DFT results

At the r²SCAN on r²SCAN+rVV10 geometries level, intact adsorbed N2H4 on a-Si₃N₄ with 4.3 NH₂/nm² and 4.3 NH/nm² (coverage 0.86 per nm²) (remark: one small patch, and a learned potential made the glass; the surface is metastable, as it has a lower form) shows a change in vacuum level on adsorption (after minus before) of -0.24 eV.

According to r²SCAN+rVV10//rev-vdW-DF2, the surface reaction C₂H₅_ads → CH₃_ads + CH₂_ads on Mo₃Si(110), Si termination (remark: not checked against measurements) has a reaction energy with each species adsorbed separately of 0.31 eV.

According to PBE0-D3(BJ)//ωB97X-D3(BJ), the gas-phase dissociative ionization e⁻ + In(NH2)3 → In(NH2)2⁺ + NH2 + 2 e⁻ (remark: not checked against measurements) has a thermochemical reaction threshold ΔE(0 K) of 9.55 eV.

At the DFT-r2SCAN level, wurtzite-structure ZnO with 50% of its cation sites occupied by Mg ((0001) film at 0% biaxial strain, one quasi-random Zn24Mg24O48 cell) (remark: the same calculation in HSE06 missed its lab check) shows a calculated energy gap (counting any defect levels) of 2.48 eV.

According to r²SCAN+rVV10, an unsupported 5-cation-layer ZrO₂ (111) slab cleaved from the centrosymmetric orthorhombic Pbcn phase (indexed on a 5.0 × 5.6 × 5.2 Å cell, bare) (remark: not checked against measurements; the Pbcn crystal isn't quite a minimum; it may have no barrier to the lower form; only metastable) has an average bond length in cation layer 1 from the surface (averaged over both surfaces) of 2.066 angstrom, an average bond length in cation layer 2 from the surface (averaged over both surfaces) of 2.096 angstrom and an average bond length in cation layer 3 from the surface (averaged over both surfaces) of 2.095 angstrom.

According to ωB97X-D3(BJ), the reactant complex of the gas-phase reaction HfCp2Cl2 + Si(OH)2(OSiH3)2 → Hf(OSi(OH)(OSiH3)2)Cp2Cl + HCl (singlet; second reactant: a molecular model of a geminal silanol; surface modeled: silica) has a S − ΣS(free reactants) at 298 K, 1 bar of -199.8 J/(mol K) and a net Hirshfeld charge on the first reactant moiety of 0.08 e.

At the DD-PBE0 level, N_O in amorphous In-Ga-Zn-O (In:Ga:Zn = 5:1:6) (at an O site originally bonded to Zn at 1.90 Å, Zn at 1.93 Å, In at 2.09 Å) (remark: a learned potential made the glass; not checked against measurements, and a related check on crystals missed; one site in one model) shows a ΔE_rxn of O vacancy filling (½N₂ reference, charge 0 → -1, EF = EC, negative when favored) of 0.61 eV and a ΔE_rxn of O vacancy filling (½N₂ reference, charge +2 → -1, EF = EC, negative when favored) of 0.28 eV.

According to RPBE//rev-vdW-DF2, Al(CH₃)_ads + H_ads → Al_ads + CH₄_ads on the (110) surface of tungsten has an activation barrier with respect to the separately adsorbed reactants of 2.04 eV.

According to DFT-HSE06, Zn on Ga's site next to Zn on Ga's site in InGaZnO4 [P2/m] (Ga and Zn ordered in rows, charge 0, spin 1, about C2h symmetry, nucleus: O with 3 Zn at 2.01 to 2.04 Å, with the most spin, mean of 2 alike) has an oxygen-17 hyperfine interaction tensor eigenvalue closest to zero of 30.6 MHz, a principal component of A(¹⁷O) with the second-largest magnitude of 35.8 MHz, a largest-magnitude principal value of the ¹⁷O hyperfine tensor of -147 MHz and a core correction A1c to the ¹⁷O Fermi-contact hyperfine coupling of 53.5 MHz.

At the DFT-PBEsol level, D03 AlCu₃ (remark: not checked against measurements; the lattice has imaginary phonons at 295 K in one or more functionals) shows a total Fermi surface area, summed over both spins of 43.0 Å⁻², a vF (Fermi-surface average) of 12.1 ×10⁵ m/s and a g(EF), electronic density of states per atom at the Fermi level of 0.266 states/(eV atom).

According to DFT-r2SCAN, substitutional Al on the W site in amorphous W₄N (mean over sites) (remark: not checked against measurements; a learned potential made the glass) has a site-substitution energy against elemental bulk Al and W of -0.50 eV.

At the harmonic transition-state theory on rev-vdW-DF2 level, the reaction CH2C(CH)OH* → CH2C(CH)O* + H* on Ru(0001) (remark: this method missed its lab check on barriers) shows a decadic logarithm of the forward rate coefficient in s⁻¹ at 200 °C of 7.4, a decadic logarithm of the forward rate coefficient in s⁻¹ at 300 °C of 8.4, a decadic logarithm of the forward rate coefficient in s⁻¹ at 400 °C of 9.1 and a 300 °C reverse rate constant per site at unit coverages, log10(k/s⁻¹) of 5.4.

According to HSE06-D3(BJ) on r²SCAN+rVV10 geometries, one H2 molecule on free-standing monolayer h-BN with a triangular nine-atom hole (six B and three N) whose 9 rim atoms each carry one H (in its physisorption well) has a calculated E_LUMO − E_HOMO at Γ (96 sheet atoms per periodic cell) of 5.40 eV.

At the HSE06 ΔSCF on r²SCAN+rVV10 geometries level, a surface Si atom (bonded to 3 Si, and to Cl of the adsorbate; 3.1 Å below the adsorbate-free surface's top heavy atom) beside reacted ClF3 (split into Cl (on Si) and 3 × F (on Si)) on Si(100)-(2×1), with one Cl on each dimer atom (coverage 0.85 per nm²) (remark: other products may be lower) shows an EB(Si 2p3/2) (adsorbate-free surface E_vac = 0, calibrated to one experimental line) of 105.89 eV and a binding energy offset of the silicon 2p3/2 photoemission peak from the substrate's own peak of 0.82 eV.

According to r²SCAN ΔSCF, a Ga atom (neighbours O at 1.84, 1.84, 1.86 and 1.90 Å; nearest metal Ga at 3.05 Å) in non-crystalline In–Ga–Zn oxide with [In]:[Ga]:[Zn] = 1:3:6 (defect-free, quenched sample 3) (remark: not checked against measurements; a learned potential made the glass) has a XPS chemical shift ΔEb of the Ga 2p level relative to its mean in the defect-free film of -0.15 eV.

According to DFT-r2SCAN, a Zn atom (bonded to 4 O at 1.91 to 2.03 Å) in amorphous Ga-Zn-O with Ga:Zn = 2:1 (defect-free, quenched sample 1) (remark: such values missed their lab check; a learned potential made the glass) has a ⁶⁷Zn quadrupole coupling C_Q (eQV_zz/h) of -19.6 MHz and an EFG asymmetry parameter η of 0.39.

At the binary-encounter-Bethe (BEB) theory on Hartree-Fock orbitals with an ωB97M-V threshold level, gaseous B2H6 (name: diborane) (remark: not checked against measurements) shows a σ_ion (total, electron impact, 15 eV) of 0.400 Å², a σ_ion (total, electron impact, 20 eV) of 1.89 Å², a σ_ion (total, electron impact, 30 eV) of 4.06 Å², a σ_ion (total, electron impact, 50 eV) of 5.66 Å², a σ_ion (total, electron impact, 70 eV) of 5.91 Å² and a σ_ion (total, electron impact, 100 eV) of 5.64 Å².

At the DFT-PBEsol level, Mo self-diffusion along the Σ17 (530)[001] symmetric tilt grain boundary in bcc Mo (remark: the same calculation in r2SCAN missed its lab check; may depend on the cell's width) shows an activation energy difference relative to bulk diffusion, along the easiest direction of -1.93 eV.

At the r²SCAN-D4//ωB97X-D3(BJ) level, the gas-phase dissociative ionization e⁻ + GeH(OH)2 → GeH(OH)⁺ + OH + 2 e⁻ (remark: not checked against measurements) shows a thermochemical reaction threshold ΔE(0 K) of 11.76 eV.

At the optB88-vdW//rev-vdW-DF2 level, the fragmentation of surface-bound Al(N(CH₃)₂)(C₂H₅)₂ into Al(C₂H₅)₂ and N(CH₃)₂ adsorbates on the aluminum-terminated (110) facet of Al₃Ta (remark: this method puts whole depositions too far uphill) shows a reaction energy with each species adsorbed separately of 0.37 eV.

At the r²SCAN + one-dimensional multiphonon theory with HSE06 coupling level, interstitial H in HfO2 [Pca21] (net spin 1 μB at charge 0 and 0 μB at charge -1, in a metastable form at charge 0) (remark: one charge is never the lowest (negative U); from an extrapolated curve; such values missed their lab check badly, and real capture can be far faster) shows a direct nonradiative multiphonon electron capture cross section at T = 300 K, initial charge state 0 of 5.6e-16 cm².

At the r²SCAN+rVV10 level, Pca2_1 HfO₂:(Y,Sc) with 6.25% Y and 6.25% Sc on the cation sublattice and 3.12% charge-compensating V_O on the O sublattice (stress-free, one quasi-random Hf28Y2Sc2O62 cell, uniform polarization reversal with the polar and spacer layers swapping roles) (remark: this method missed its lab check; real films switch at far lower fields) shows an ideal coercive field from the steepest point of the switching energy profile, forward of 9.6 MV/cm and a theoretical intrinsic coercivity from the steepest slope of the polarization-reversal path, backward of 8.4 MV/cm.

According to scalar-relativistic Hartree-Fock, an isolated pair of neutral Mo and Pd atoms (lowest electronic state found, relative to the separate atoms) (remark: not checked against measurements) has an interaction energy at a separation of 1.3 Å of 49.21 eV, an interaction energy at a separation of 1.4 Å of 31.98 eV, an interaction energy at a separation of 1.5 Å of 21.43 eV, an interaction energy at a separation of 1.6 Å of 14.80 eV, an interaction energy at a separation of 1.8 Å of 6.659 eV and an interaction energy at a separation of 2 Å of 3.189 eV.

At the ωB97M-V//ωB97X-D3(BJ) level, MoCl₃Br₂⁺ → Cl⁺ + MoCl₂Br₂ in the gas phase (remark: not checked against measurements; a ground state's spin is unsure) shows a reaction energy for dissociation at 0 K of 5.37 eV.